{"formula": "wurtzite gallium nitride", "case": "v_Ga-Al_Ga pair, charge -3, atom: N with 1 Al at 1.79 Å and 2 Ga at 1.85 Å, 1.8 Å from the defect", "xc": "PBEsol ΔSCF on r2SCAN geometries", "remark": "such values missed their lab check", "core-level N 1s binding-energy shift (relative to the perfect crystal) [eV]": -2.68}
{"formula": "clean surface of InGaZnO4 in the amorphous phase", "case": "N atom (in C8H24N4Ta; bonded to 2 C and Ta; N-C 1.45 to 1.46 Å, N-Ta 2.00 Å; one of 2 alike) of the adsorbed product of the step Ta(NMe2)5 → Ta(NMe2)4* + NMe2*, adsorbate coverage of 0.86 per nm²", "xc": "PBEsol ΔSCF on r2SCAN+rVV10 geometries", "remark": "not checked against measurements; one small patch, and a learned potential made the glass; the product may have lower forms", "core-level N 1s binding-energy shift (relative to N bonded to 2 C and Ta in gaseous Ta(NMe2)5, the mean over its unlike such atoms) [eV]": 1.00}
{"formula": "dried amorphous SiO2, with strained, exposed Si and 1.4 free OH per nm²", "case": "N atom (bonded to H and 2 C, and to Si of the surface) of intact adsorbed HNMe2, coverage 0.69 per nm²", "xc": "HSE06 ΔSCF on r2SCAN+rVV10 geometries", "remark": "not checked against measurements; one small patch, and a learned potential made the glass; the surface is metastable, as it has a lower form", "core-level N 1s binding-energy shift (relative to N bonded to H and 2 C in gaseous HNMe2) [eV]": 2.67}
{"formula": "bare Ru(0001) slab", "case": "N atom (bonded to 2 C and Zr) of intact adsorbed Zr(NMe2)4, adsorbate coverage of 0.99 per nm²", "xc": "PBEsol ΔSCF on r2SCAN+rVV10 geometries", "remark": "not checked against measurements; the hole is probably overscreened in this small cell; a charge-transfer final state, so the main line may lie higher", "core-level N 1s binding-energy shift (relative to N bonded to 2 C and Zr in gaseous Zr(NMe2)4, after adding the adsorbate-free surface's work function) [eV]": 0.17}
{"formula": "bare Mo(110) slab", "case": "N atom (bonded to 2 C and Ta; one of 2 alike) of intact adsorbed Ta(NMe2)5, adsorbate coverage of 0.89 per nm²", "xc": "r2SCAN ΔSCF on r2SCAN+rVV10 geometries", "remark": "not checked against measurements; partly dissociated, with a bond stretched by over 18%; at best metastable, as a reacted form is lower; the hole is probably overscreened in this small cell; a charge-transfer final state, so the main line may lie higher", "core-level N 1s binding-energy shift (relative to N bonded to 2 C and Ta in gaseous Ta(NMe2)5, 1.45, 1.45 and 1.98 Å from its heavy neighbours, after adding the adsorbate-free surface's work function) [eV]": -0.72, "final-state (screening) part of the N 1s shift (relative to N bonded to 2 C and Ta in gaseous Ta(NMe2)5, 1.45, 1.45 and 1.98 Å from its heavy neighbours, after adding the adsorbate-free surface's work function) [eV]": -1.77}
{"formula": "bare Ir(111) slab", "case": "N atom (in N2; bonded to N, and to Ir of the surface) of reacted N2O (split into N2 (on Ir) and O (on Ir)), adsorbate coverage of 0.98 per nm²", "xc": "PBEsol ΔSCF on r2SCAN+rVV10 geometries", "remark": "not checked against measurements; other products may be lower", "core-level N 1s binding-energy shift (relative to N bonded to N and O in gaseous N2O, after adding the adsorbate-free surface's work function) [eV]": -6.15}
{"formula": "baddeleyite-type hafnia", "case": "S_O-N_O pair, charge -1, on the O site with 3 Hf at 2.04 to 2.14 Å and the O site with 4 Hf at 2.14 to 2.25 Å, atom: N with 4 Hf at 2.11 to 2.19 Å and 4 O at 2.55 to 2.71 Å, part of the defect", "xc": "r2SCAN ΔSCF", "remark": "such values missed their lab check", "core-level N 1s binding-energy shift (relative to N on O's site at charge -1) [eV]": 0.09, "initial-state part of the N 1s shift (relative to N on O's site at charge -1) [eV]": 0.12, "final-state (screening) part of the N 1s shift (relative to N on O's site at charge -1) [eV]": -0.03}
{"formula": "beta-Si3N4", "sg": "P63/m", "case": "vacancy of N next to a vacancy of Si, charge -3, on the N site with 3 Si at 1.73 Å, atom: N with 2 Si at 1.61 to 1.62 Å, 1.9 Å from the defect", "xc": "r2SCAN ΔSCF", "remark": "such values missed their lab check", "core-level N 1s binding-energy shift (relative to the same site in the perfect crystal) [eV]": -4.07, "core-level N 1s binding-energy shift (relative to the mean over N's sites in the perfect crystal) [eV]": -3.97, "initial-state part of the N 1s shift (relative to the same site in the perfect crystal) [eV]": -3.89, "final-state (screening) part of the N 1s shift (relative to the same site in the perfect crystal) [eV]": -0.18}
{"formula": "diamond cubic Si", "sg": "Fd-3m", "case": "N on Si's site next to N on Si's site, charge 0, atom: N with 3 Si at 1.83 Å, part of the defect", "xc": "HSE06 ΔSCF on r2SCAN geometries", "remark": "such values missed their lab check; one k-point can split like atoms by about 0.3 eV", "core-level N 1s binding-energy shift (relative to N on Si's site at charge -1) [eV]": 0.64}
{"formula": "Si4O5N2 on (001)-oriented Si", "case": "N atom (bonded to 3 Si at 1.74 to 1.79 Å; 2.6 Å from the defect's centre; 0.3 Å into the amorphous Si4O5N2 from the interface) at an O vacancy (charge 0; 2.7 Å into the amorphous Si4O5N2 from the interface) in a stack", "xc": "r2SCAN ΔSCF on HSE06 geometries", "remark": "atoms' shifts narrowly missed their lab check; one small model of the interface", "core-level N 1s binding-energy shift (relative to the same atom without the defect) [eV]": 0.05}
{"formula": "bare AlN(10-10)", "case": "N atom (in C2H6N; bonded to 2 C, and to Al of the surface) of the adsorbed product of the step SiMe3(NMe2) → SiMe3* + NMe2*, coverage 1.08 per nm²", "xc": "r2SCAN ΔSCF on r2SCAN+rVV10 geometries", "remark": "not checked against measurements; the product may have lower forms", "core-level N 1s binding-energy shift (relative to N bonded to 2 C and Si in gaseous SiMe3(NMe2)) [eV]": -1.54, "initial-state part of the N 1s shift (relative to N bonded to 2 C and Si in gaseous SiMe3(NMe2)) [eV]": -0.26, "final-state (screening) part of the N 1s shift (relative to N bonded to 2 C and Si in gaseous SiMe3(NMe2)) [eV]": -1.28}
{"formula": "h-BN on monolayer MoS2", "case": "N atom (bonded to 3 B at 1.44 Å; 5.1 Å into the h-BN from the interface) in a stack", "xc": "PBEsol ΔSCF on HSE06+D3(BJ) geometries", "remark": "atoms' shifts narrowly missed their lab check; one small model of the interface", "core-level N 1s binding-energy shift (relative to the mean line inside the h-BN) [eV]": 0.00, "initial-state part of the N 1s shift (relative to the mean line inside the h-BN) [eV]": 0.00, "final-state (screening) part of the N 1s shift (relative to the mean line inside the h-BN) [eV]": 0.00}